Simulation summary

Q: What does PBEsol give for Si: silicon with 2 Si removed, in charge state +1, structure e26807?
A: The energy change from the start is -1.27 eV.